First-principles data

Task: estimate the mBEEF result for FeIr<sub>2</sub>Rh (space group I-4m2) (6 GPa).
Answer: density of states within about 0.2 eV of the Fermi level 0.709 states/eV per atom, mean Fermi velocity 4.087 10⁵ m/s, spin polarisation near the Fermi level 13.85 % and largest spin moment on one atom 3.095 μB

Q: What does WC give for V<sub>4</sub>CoAg (space group P4/mmm)?
A: The density of states within about 0.2 eV of the Fermi level is 1.129 states/eV per atom.

Q: What does r2SCAN-L give for Cd<sub>6</sub>Si<sub>2</sub>N (space group Fm-3m) (lattice fixed to that of Mg<sub>6</sub>Si<sub>2</sub>N)?
A: The density of states within about 0.2 eV of the Fermi level is 0.269 states/eV per atom.

Q: What does LDA give for V2CP2 (space group C2/m)?
A: The density of states within about 0.2 eV of the Fermi level is 0.406 states/eV per atom.

Q: What does PBEsol give for Li<sub>3</sub>Tl (space group Fm-3m) (+1% (111) biaxial strain)?
A: The density of states within about 0.2 eV of the Fermi level is 0.387 states/eV per atom, the mean Fermi velocity is 8.513 10⁵ m/s, the energy relative to the unstrained cell is 0.706 meV/atom and the mean in-plane stress, positive in tension is 0.622 GPa.

Q: What does r2SCAN+rVV10 give for Ta5Cr (space group C2/m) (+1% uniaxial strain along [001])?
A: The density of states within about 0.2 eV of the Fermi level is 1.130 states/eV per atom, the energy relative to the unstrained cell is 0.936 meV/atom and the uniaxial stress, positive in tension is 1.780 GPa.

Q: What does LDA give for VAg2 (space group P6/mmm) (remark: not the ground state; doubtful)?
A: The density of states within about 0.2 eV of the Fermi level is 0.583 states/eV per atom and the mean Fermi velocity is 2.983 10⁵ m/s.

Task: estimate the r2SCAN result for ZnScZr<sub>2</sub> (space group P4mm) (lattice fixed to that of MgScZr<sub>2</sub>).
Answer: density of states within about 0.2 eV of the Fermi level 1.180 states/eV per atom, mean Fermi velocity 2.018 10⁵ m/s, Drude plasma energy (mean over directions) 2.791 eV, Drude plasma energy (in the basal plane) 3.112 eV, Drude plasma energy (along c) 1.999 eV and resistivity times mean free path, ρλ (mean over directions) 17.03 10⁻¹⁶ Ω m²

Q: What does HISS+SOC give for Y<sub>3</sub>PdAl<sub>5</sub> (space group P-62m)?
A: The density of states within about 0.2 eV of the Fermi level is 0.231 states/eV per atom.

Task: estimate the PBEsol result for CaAgCuSi<sub>2</sub> (space group I-4m2) (6 GPa).
Answer: density of states within about 0.2 eV of the Fermi level 0.267 states/eV per atom

Task: estimate the HSE06 result for LaIrP (space group I4<sub>1</sub>md).
Answer: density of states within about 0.2 eV of the Fermi level 0.425 states/eV per atom

Task: estimate the rMS-RPBEl result for NbTa<sub>2</sub> (space group Fd-3m).
Answer: density of states within about 0.2 eV of the Fermi level 1.220 states/eV per atom

Q: What does optB88-vdW give for AuF2 (space group Cmce)?
A: The density of states within about 0.2 eV of the Fermi level is 0.516 states/eV per atom.

Task: estimate the MS-PBEl result for PbWF6 (space group Fm-3m) (on the lattice of CaWF6) (remark: doubtful: the average over energy may be far from the value at the Fermi level itself, and can even change the other way).
Answer: density of states within about 0.2 eV of the Fermi level 1.950 states/eV per atom

Q: What does MS-PBEl give for TaNb<sub>3</sub> (space group P2/m) (lattice fixed to that of TaMo<sub>3</sub>)?
A: The density of states within about 0.2 eV of the Fermi level is 1.306 states/eV per atom.

Task: estimate the HISS result for Pt<sub>6</sub>In<sub>2</sub>N (space group Fm-3m).
Answer: density of states within about 0.2 eV of the Fermi level 0.305 states/eV per atom

Q: What does LDA give for NbTiMo<sub>2</sub> (space group Imm2) (lattice fixed to that of NbWMo<sub>2</sub>)?
A: The density of states within about 0.2 eV of the Fermi level is 0.922 states/eV per atom and the mean Fermi velocity is 4.085 10⁵ m/s.

Task: estimate the LDA result for HfTi<sub>2</sub>NbN<sub>4</sub> (space group P3m1).
Answer: density of states within about 0.2 eV of the Fermi level 0.434 states/eV per atom

Task: estimate the r2SCAN+rVV10 result for Rh<sub>4</sub>Fe (space group I4/m) (remark: not the ground state).
Answer: density of states within about 0.2 eV of the Fermi level 1.012 states/eV per atom, spin polarisation near the Fermi level 18.24 % and largest spin moment on one atom 3.375 μB

Task: estimate the r2SCAN+rVV10+SOC result for Sn<sub>3</sub>S<sub>2</sub>Se<sub>2</sub>Te<sub>2</sub> (space group P3m1).
Answer: density of states within about 0.2 eV of the Fermi level 0.202 states/eV per atom

Task: estimate the optB88-vdW result for MgRuGa (space group Pmmm) (+1.6% (100) biaxial strain).
Answer: density of states within about 0.2 eV of the Fermi level 0.649 states/eV per atom, mean Fermi velocity 4.225 10⁵ m/s, energy relative to the unstrained cell 3.799 meV/atom and mean in-plane stress, positive in tension 2.004 GPa

Task: estimate the r2SCAN+rVV10 result for 2H-VS<sub>2</sub>.
Answer: density of states within about 0.2 eV of the Fermi level 0.164 states/eV per atom, spin polarisation near the Fermi level -54.09 % and largest spin moment on one atom 1.005 μB

Task: estimate the HSE06 result for NiSi (space group Pmmn).
Answer: density of states within about 0.2 eV of the Fermi level 0.202 states/eV per atom and mean Fermi velocity 7.481 10⁵ m/s

Q: What does r2SCAN+SOC give for Ag<sub>3</sub>GeS<sub>4</sub> (space group I-42m)?
A: The density of states within about 0.2 eV of the Fermi level is 0.718 states/eV per atom.